Calculated properties

Mg/Ge co-substituted AlN in the layered hexagonal phase, kept flat, with cation-site fractions of 4.17% and 4.17%, respectively, zero stress, one Al$_{44}$Mg$_{2}$Ge$_{2}$N$_{48}$ special quasirandom structure (SQS) by PBEsol (remark: not checked against measurements) → a lattice parameter 3.311 angstrom, c-axis lattice parameter 4.166 angstrom
interstitial Si atom in the vicinity of the SiO$_{2}$/Si$_{3}$N$_{4}$ interface, a-Si$_{3}$N$_{4}$, 2.3 Å from interface 1, bonding 2 N (charge +2) / 1 N + 3 Si (charge -2) by HSE06 (remark: one site in one model; includes a wider rearrangement of the stack; this method missed its lab check; includes rebonding) → E − E$_{V}$ of amorphous Si$_{3}$N$_{4}$ for the vertical -1 → 0 transition 1.86 eV, relaxation energy after the vertical transition from charge -1 to 0 1.17 eV, configuration-coordinate difference ΔQ between the 0 and -1 charge states 9.0 amu^½ Å
vacancy on a W site near the hexagonal BN/monolayer WSe$_{2}$ interface, 3.2 Å inside the 1L-WSe$_{2}$ from interface 2, site with 6 bonds to Se by HSE06+D3(BJ) (remark: one site in one model; the carrier is trapped on other atoms nearby) → net spin moment, q = -3 1 Bohr magnetons, shortest Se-Se distance across the vacancy in charge state -3 3.22 angstrom, Hirshfeld spin moment of the W atom carrying the most spin, charge state -3 0.41 Bohr magnetons
amorphous In-Ga-Zn oxide (In:Ga:Zn = 1:4:1), O atom (bonded to 3 Ga at 1.86 to 1.94 Å), defect-free, quenched sample 6 by LAK on r2SCAN geometries (remark: such values missed their lab check; a learned potential made the glass) → ¹⁷O quadrupolar coupling constant C_Q 5.74 MHz
AlRu (space group Pm$\bar{3}$m), vacancy-mediated osmium diffusion, on the Al sublattice, in a pair with one Al vacancy by optB86b-vdW on r2SCAN geometries (remark: not checked against measurements; the vacancy wasn't relaxed in its final electronic state; in the lowest pair an atom of Ru has filled the Al vacancy and left its own site empty) → impurity–vacancy binding energy (positive if attractive) 0.74 eV
F on O's site in amorphous In-Zn oxide (In:Zn = 1:5) by HSE06 (remark: a learned potential made the glass; not checked against measurements; some of its traps are shallow in r2SCAN, and may ionise in a larger cell) → standard deviation among sites of the thermodynamic charge transition level (+1/-1) 0.32 eV
amorphous In-Ga oxide (In:Ga = 1:2), O atom (bonded to 1 In and 3 Ga at 1.85 to 2.46 Å), defect-free, quenched sample 5 by r2SCAN with semicore states (remark: such values missed their lab check; a learned potential made the glass; the sign means little, as η is near 1) → ¹⁷O quadrupolar coupling constant C_Q -4.19 MHz
transition state of the gas-phase insertion MoHCp(CO)3 + SiF2 → Mo(SiHF2)Cp(CO)3, singlet-state reaction by ωB97X-D3(BJ) → imaginary frequency magnitude 228 cm-1, total Hirshfeld charge of the reactant 1 fragment 0.22 e
Hf(N(CH$_{3}$)$_{2}$)4(NH$_{3}$)* → Hf(N(CH$_{3}$)$_{2}$)4* + NH$_{3}$* over Hf/N-terminated HfN(100) by rev-vdW-DF2 → length of the breaking Hf-N bond in the transition state 3.48 angstrom, ν$_{imag}$ of the transition state (magnitude, slab frozen) 76 cm-1, net QTAIM charge on the adsorbate in the transition state -0.79 e, ZPVE correction to the forward barrier height -0.07 eV
amorphous SiO$_{2}$ containing 1.4 free OH per nm², ligand transfer O* + PF5 → O-PF4* + F*, which hands F to a top Si atom (originally bonded to 4 O), lateral cell area of 1.45 nm² by r2SCAN+rVV10 (remark: one patch of a glass that a learned potential made; other bonds change too; the site is in a strained three-membered ring; the surface is metastable, as it has a lower form) → ZPVE correction to ΔE$_{rxn}$ (product relative to separated reactants) 0.06 eV
bare GaN(10-10), band of the symmetric Mo-N stretch of N bonded to three Ga and Mo (mixed with the Ga-N stretch of N bonded to three Ga and Mo; one mode per cell) at the reacting site after the step MoO2Cl2 → MoO2Cl* + Cl*, 1.0 nm² cell by PBEsol (remark: not checked against measurements; the product may have lower forms) → absolute IR intensity A per cell (E-field perpendicular to the surface) 24 km/mol
cubic Y$_{2}$O$_{3}$ (space group Ia$\bar{3}$), nitrogen-on-oxygen substitution complexed with a vacant oxygen site (N$_\text{O}$–Va$_\text{O}$), charge +2, spin 1/2, about C1 symmetry, nucleus: Y with 4 O at 2.16 to 2.24 Å and 1 N at 2.21 Å, 2.21 Å from the atom with the most spin by PBEsol on HSE06 geometries (remark: the isotropic part lacks core polarization) → isotropic part of the ⁸⁹Y hyperfine tensor -23.9 MHz, anisotropic ⁸⁹Y hyperfine parameter b (A∥ = a + 2b) -8.58 MHz
dissociation of adsorbed AlH(CH$_{3}$)Cl into Al(CH$_{3}$)Cl* and H* on Al-terminated NiAl(100) by r2SCAN+rVV10//rev-vdW-DF2 (remark: this method puts whole depositions too far uphill) → reaction energy at infinite separation of the adsorbed species 0.08 eV
amorphous indium gallium zinc oxide with an atomic ratio of In:Ga:Zn = 2:1:2, O atom (bonded to 3 In at 2.04 to 2.07 Å), non-defective cell, melt-quench realization 5 by LAK on r2SCAN geometries (remark: such values missed their lab check; a learned potential made the glass) → ¹⁷O quadrupolar coupling constant C_Q 4.22 MHz
monoclinic ZrO2 (space group P21/c), Pb on Zr's site, charge -1, spin 1/2, about C1 symmetry, nucleus: O with 3 Zr at 2.10 to 2.22 Å and 1 Pb at 2.43 Å, 2.43 Å from the atom with the most spin by HSE06 (remark: this charge is never the stable one) → p-orbital spin population in the atom's PAW sphere 0.038 electrons
amorphous Ga-Zn oxide (Ga:Zn = 5:1), O atom (bonded to 2 Ga and 1 Zn; 3.99 Å from the defect) at interstitial H (charge +1; as a hydroxyl; nearest metals Ga at 2.4 Å, Zn at 2.6 Å, Ga at 2.6 Å, Zn at 3.1 Å and Ga at 3.1 Å) by r2SCAN (remark: such values missed their lab check; a learned potential made the glass; includes a lasting rearrangement of the glass) → ¹⁷O quadrupolar coupling constant C_Q 6.55 MHz, electric-field-gradient (EFG) asymmetry η 0.41
S on O's site near the interface of amorphous SiO2 on monolayer MoS2, 3.2 Å into the amorphous SiO2 from interface 2, at a site bonded to 2 Si by HSE06+D3(BJ) (remark: one site in one model) → net spin moment, q = 0 0.00 Bohr magnetons, shortest bond length of the S atom, to Si, charge state 0 2.097 angstrom, q$_{IAO}$(S), charge state 0 -0.42 e
first intermediate in the cleavage of the Hf–O bond of the HfO$_{2}$ cluster model HfF$_{3}$-OHf(OH)$_{3}$ by HF$_{2}$⁻ in water, 3 further explicit waters, etchant at 1 mol/L, a path on which the metal first binds the new group; at this point: with the bond whole and a new group other than water on the metal by ωB97M-V/SMD//B3LYP-D4 → Wiberg bond order between the central Hf and the leaving O 0.50, IAO charge on the central Hf atom 1.88 e, IAO charge on the leaving O -0.82 e
WOCl$_{4}$ + O$_{2}$ + NH$_{3}$ thermal ALD of W on an W(110) substrate, reactants dosed in the order listed, doses: 10 Pa for 2 s then 100 Pa for 10 s then 100 Pa for 10 s, with 5 s purges by a mean-field microkinetic model on r2SCAN+rVV10//rev-vdW-DF2 (worse than guessing on published processes) (remark: this model missed its lab check; saturation is unsure, as dense layers rebuild the surface; no growth of W, with solid W17O47 favoured; that may be false, as this functional puts deposition too far uphill) → net growth per cycle (GPC) of W at 100 °C 0.00 atoms/nm², net growth per cycle (GPC) of W at 200 °C 0.00 atoms/nm², net growth per cycle (GPC) of W at 300 °C 0.00 atoms/nm², net growth per cycle (GPC) of W at 400 °C 0.00 atoms/nm²
zinc-blende SiGe, tin-on-germanium substitution complexed with an interstitial fluorine atom (Sn$_\text{Ge}$–F$_\text{i}$), an ordered alloy, charge -1, C3v symmetry, local vibrational mode: the 3rd highest of 3, 2-fold degenerate, in a phonon gap by RPBE at r2SCAN's lattice (remark: its lab check passed, but had no case like this; may depend on the cell's size and k-points) → wave number within the harmonic approximation 252 cm-1
oxidation of the Al–As bond in the AlAs cluster model AlCl2(H2O)-AsH2 by H2O2 in aqueous solution, 3 further explicit waters, etchant at 1 mol/L, multistep oxidation by LC-ωPBE-D3(BJ)/SMD//B3LYP-D4 (remark: this method missed its lab check; includes the metal's uptake of water; the metal may hold too few waters) → G(reactant complex) − G(separated reactants) at 25 °C -0.5 kJ/mol, Gibbs free energy change from the isolated reactants to the first transition state, which involves hydrogen transfer, at 25 °C 29.6 kJ/mol, ΔG(INT1) relative to the separated reactants, bond intact and no new ligand but water on the metal, 25 °C -53.6 kJ/mol, G(TS2) − ΣG(isolated reactants) for the Al–O bond-forming step at 25 °C -18.4 kJ/mol, Gibbs free energy of the second intermediate (bond intact, new non-water ligand on the metal) relative to the separated reactants at 25 °C -41.5 kJ/mol, Gibbs free energy change at 25 °C from the separated reactants to the third transition state (2 H transfers) -15.3 kJ/mol
the reaction CH3CH2OH* → CH3CH2O* + H* on Mo(110) precovered with 5.3 I per nm², 1.12 nm² cell by RPBE//rev-vdW-DF2 (remark: the layer rearranges into a higher form than its reference, and a lower one may exist) → reverse activation barrier from the separately adsorbed products 1.13 eV, ΔΔE_TS (covered − clean, each vs. gas phase) 0.57 eV
the gas-phase protolysis SiH2I2 + H2O2 → SiHI2OOH + H2 by ωB97X-D3(BJ) → Si–H bond distance (reacting bond, first reactant) 1.48 angstrom, Mayer bond index for the Si-H bond that reacts in the first reactant 0.94, net charge on the Si atom in reactant 1 by Hirshfeld partitioning 0.24 e, bond distance d(H–O) (reactant 2, reacting bond) 0.97 angstrom, Mayer bond order of the second reactant's reacting hydrogen–oxygen bond 0.98
Al$_{3}$Ru$_{2}$ (space group I4/mmm), vacancy-mediated silver diffusion, Ru-substitutional, in a pair with V_Ru, rich limits at Δμ$_{i}$ = 0 or zero vacancy formation energy, whichever is reached first, without other compounds by optB86b-vdW on r2SCAN geometries (remark: the same calculation in r2SCAN missed its lab check; an upper bound; diffusion in real samples may be far faster) → activation energy of diffusion with equilibrium vacancies, Ru-rich 5.35 eV, activation energy of diffusion with equilibrium vacancies, Al-rich 3.68 eV
gas-phase dissociative ionization e⁻ + MgCp(OtBu) → Mg(OtBu) + Cp⁺ + 2 e⁻ by ωB97M-V//ωB97X-D3(BJ) (remark: not checked against measurements) → thermochemical reaction threshold ΔE(0 K) 11.91 eV
alpha-Al$_{2}$O$_{3}$, molybdenum-on-aluminum substitution (Mo$_\text{Al}$), N↑ − N↓ equivalent to 1 μB at q = -2 and 0 μB at q = -3 by HISS → configuration-coordinate difference ΔQ between the q = -2 and q = -3 equilibrium geometries 1.09 amu^½ Å, max. atomic displacement, -2/-3 0.08 angstrom
the transition state of the gas-phase abstraction Cu(dmap)2 + OH → Cu(CH3N(CH3)CH2C(CH3)O)(dmap) + H2O, singlet path; dmap: 1-dimethylamino-2-propoxide by ωB97X-D3(BJ) (remark: spin-contaminated) → imaginary frequency magnitude 526 cm-1, Cu···O separation in the additional bonding contact between the reactants 2.04 angstrom, Cu-O MBO (additional reactant–reactant bond) 0.50, O–O distance (additional bond between the reactants) 2.64 angstrom, Mayer bond index of the additional O–O bond between the reactant fragments 0.14, total Hirshfeld charge of the reactant 1 fragment 0.28 e
amorphous indium gallium zinc oxide with an atomic ratio of In:Ga:Zn = 1:2:1, Ga atom (bonded to 4 O at 1.83 to 1.88 Å), non-defective cell, melt-quench realization 5 by LAK on r2SCAN geometries (remark: such values missed their lab check; a learned potential made the glass) → C_Q (e²qQ/h) of ⁷¹Ga 17.3 MHz
(100)-oriented silicon (2×1 surface, 1 NH$_{2}$ + 1 H on each dimer, all NH$_{2}$ on one side of the dimer row), etch step (*Si)2(*SiH)Si(NH2) + H2O(g) + H2O(g) → (*Si)2Si(NH2)(OH) + *SiH2 + H2O(g) (H2O breaking the Si-Si dimer bond, with a second H2O as the proton's relay), periodic slab with a lateral area of 1.18 nm² by r2SCAN+rVV10 (remark: the saddle may be that of another motion) → zero-point energy correction to the barrier relative to the adsorbed reactant -0.04 eV, transition-state ZPVE relative to that of the separated reactants 0.13 eV
monoclinic HfO2(001) on amorphous SiO2, O atom (bonded to 1 Si at 1.62 Å and 2 Hf at 2.08 to 2.48 Å; 2.8 Å from the defect's centre; 0.2 Å into the monoclinic HfO2 from the interface) at an O vacancy (charge 0; 0.6 Å into the amorphous SiO2 from the interface) in a stack by r2SCAN ΔSCF on HSE06 geometries (remark: atoms' shifts narrowly missed their lab check; one small model of the interface) → O 1s core-level shift relative to the mean binding energy inside the defect-free monoclinic HfO$_{2}$ 0.43 eV
amorphous In$_{2}$O$_{3}$, In atom (bonded to 6 O; 3.55 Å from the defect) at an O vacancy with one H 3.8 Å away (charge -1; as H on metal; the missing O was bonded to 3 In; the metals nearest to the vacant site are In at 1.8 Å, In at 1.9 Å, In at 2.2 Å, In at 3.5 Å and In at 3.5 Å) by r2SCAN (remark: such values missed their lab check, which had only other elements; a learned potential made the glass; it may ionize in a larger cell; metals trap two of the electrons, and in HSE06 such forms are almost never as stable as charge +1) → ¹¹⁵In quadrupolar coupling constant C_Q 201 MHz, electric-field-gradient (EFG) asymmetry η 0.49
InGaZnO4 (R3m) with As on 11.1% of the Zn sites (1.4×10²¹ cm⁻³), crystal with Ga and Zn in separate layers, periodic array of neutral dopants, at the undoped r2SCAN lattice, site symmetry 1, no spin-orbit coupling by LAK on r2SCAN geometries (remark: not checked against measurements; another form is close in energy, and other methods may prefer it) → calculated average in-gap impurity band energy relative to the VBM 0.87 eV, calculated onset of the in-gap impurity band (VBM set to zero) 0.65 eV, calculated maximum energy of the in-gap impurity band (IB), referenced to E$_{v}$ 0.93 eV, occupied fraction of the impurity-derived gap states 100 %, in-gap IB weight on As 19 %, percentage of the dopant-induced band in the gap residing on the atoms next to arsenic 60 %